Simulation summary

A Ga-for-B substitution (Ga(B)) in AsB₂Ir₅Mg₂ (space group No. 127) (1 in 12) was studied in optB88-vdW (remark: doubtful: it includes the strain energy of another functional's geometry), where its substitution energy equals 1.31 eV.
A (101) slab of Mo₂Ti₃Zn (space group No. 123) (9.0 Å film) was studied in r2SCAN+SOC (remark: doubtful: the average over energy may be far from the value at the Fermi level itself, and can even change the other way), where its density of states within about 0.2 eV of the Fermi level equals 1.038 states/eV per atom.
Within GGA-PBEsol, AgAuCaSr (space group No. 216) is found to have a lattice constant a of 7.403 Å, a density of 7.082 g/cm³, a mean distance to the nearest neighbour of 3.205 Å and a shortest distance between two atoms of 3.205 Å.
A neutral Rh vacancy in Ca2RhPd3Ge4 (space group P-4m2) (40-atom cell) was studied in OFR2, where its density of states within about 0.4 eV of the Fermi level equals 0.466 states/eV per atom.
A neutral O vacancy (next to 2 In and 1 Ta) in InTaO4 (space group I41md) (24-atom cell) was studied in HSE, where its computed widest gap near the Fermi level equals 2.545 eV and its computed gap between filled and empty levels equals 2.545 eV.
A neutral Co-on-Cu antisite defect (Co(Cu)) in CoCu₂Zr (space group No. 139) (36-atom cell, from the pure elements) was studied in BEEF-vdW (remark: doubtful: it includes the strain energy of another functional's geometry), where its defect formation energy equals -0.12 eV.
Within HSE, a sheet of Zr2WTiTe8 (space group C2/m) (2 layers) is found to have a work function of 4.88 eV.
Within LDA (VWN), a (010) slab of Rh₅V (space group No. 65) (11.2 Å film) is found to have a density of states within about 0.2 eV of the Fermi level of 1.037 states/eV per atom.
Within SCAN+rVV10, the (100) surface of CaTi2Ga4 (space group I4/mmm) (10.2 Å film) is found to have a work function of 4.56 eV.
SrYCuS3 (space group Cmcm) was studied in vdW-DF-cx, where its computed widest gap near the Fermi level equals 1.265 eV and its computed gap between filled and empty levels equals 1.265 eV.
B₆MgSc₂ (space group No. 191) was studied in HSE03, where its density of states within about 0.4 eV of the Fermi level equals 0.165 states/eV per atom.
AlO₆TaTi (space group No. 102) was studied in HSE, where its lattice constant a equals 4.569 Å, its lattice constant c equals 8.854 Å, its density equals 6.322 g/cm³, its mean distance to the nearest neighbour equals 1.924 Å and its shortest distance between two atoms equals 1.900 Å.
Within HSE, the neutral Bi self-interstitial (Biᵢ) in Bi₄Hf₅ (space group No. 87) (27-atom cell, Bi-rich) (remark: doubtful: it includes the strain energy of another functional's geometry) is found to have a defect formation energy of 2.30 eV.
Within LDA, SiTaTe (space group No. 129) is found to have a density of states within about 0.4 eV of the Fermi level of 0.435 states/eV per atom.
Within MS-B86bl, a neutral O vacancy in SrAgO2 (space group P4/mmm) (32-atom cell, from the pure elements) (remark: doubtful: it includes the strain energy of another functional's geometry) is found to have a defect formation energy of 1.56 eV.
Within PET-OMAD-S (machine-learned potential), cubic BAs (space group F-43m) is found to have an energy of formation of -0.02 eV per atom.
Within mBEEF, CaTe₃Y₂ (space group No. 164) is found to have a density of states within about 0.4 eV of the Fermi level of 0.369 states/eV per atom.
A Ni-for-Rh substitution (Ni(Rh)) in CoLa₆Rh (space group No. 148) (1 in 4) was studied in HSE, where its substitution energy equals 1.52 eV.
Within r2SCAN+rVV10, a sheet of MnCoTe2 (space group P-4m2) (1 layer) (remark: doubtful) is found to have a work function of 4.84 eV.
An In-for-Sr substitution (In(Sr)) in AlBaFO₄Sr₂ (space group No. 140) (1 in 8) was studied in r²SCAN, where its net spin moment of the cell equals 1 μB and its largest spin moment on one atom equals 0.222 μB.
Within rVV10, a free-standing 2D crystal of S₄ScTl₅ (space group No. 12) (2 layers) is found to have a cleavage energy of 0.49 J/m².
Within LDA, InGaAl6Sb8 (space group Cm) is found to have a mean electron mass of 0.08 electron masses.
Within GGA-PBEsol, Au₂BaSn₂Sr (space group No. 44) is found to have a volume of 28.9 Å³ per atom.
A free-standing 2D crystal of HfSTe (space group No. 6) (1 layer) was studied in rev-vdW-DF2 (remark: doubtful: the cells may differ in a second way, such as a distortion that only some of them made, so their differences needn't come from the stated change), where its cleavage energy equals 0.28 J/m².
A slab model of the (11-20) surface of AsHgP (about 9 Å thick (on the ordered crystal's own axes), with Sb for the outermost P) was studied in GGA-PBEsol, where its mean distance to the nearest neighbour equals 2.543 Å, its height between the outermost atoms equals 7.518 Å and its distance from a replaced site to the nearest atom of the rest of the film equals 2.619 Å.
Co₈NbTaW₂ (space group No. 156) was studied in r2SCAN+rVV10, where its density of states within about 0.4 eV of the Fermi level equals 1.390 states/eV per atom.
Within HSE, a (101) slab of In₂LaPd₄ (space group No. 139) (13.1 Å film) is found to have a density of states within about 0.2 eV of the Fermi level of 0.370 states/eV per atom.
An I-for-Te substitution (I(Te)) (site 3 of 3) in silicon monotelluride (space group No. 164) (1 in 24) was studied in r2SCAN+rVV10, where its density of states within about 0.4 eV of the Fermi level equals 0.174 states/eV per atom.
Within HSE, P₂PdPt₃Te₆ (space group No. 12) (remark: doubtful: it includes the strain energy of another functional's geometry) is found to have an energy of mixing from Pd2PTe3 and Pt2PTe3 in the P-3m1 structure of 3.362 meV/atom.
Within r2SCAN+D3(BJ), Br₂Cl₉Ru₄Se (space group No. 8) (close pair) (remark: doubtful: the reference from which the result counts may be unsound) is found to have an interaction energy of the pair (negative for attraction) of -0.014 eV.
Within GGA-PBEsol, a Bi-for-Si substitution (Bi(Si)) in tribarium silicate (space group No. 215) (1 in 4) is found to have a net spin moment of the cell of 1 μB and a largest spin moment on one atom of 0.177 μB.
Ir substituting for Pt in Pt2In3 (space group P-3m1) (1 in 12) was studied in TM (remark: doubtful: it includes the strain energy of another functional's geometry), where its substitution energy equals 0.70 eV.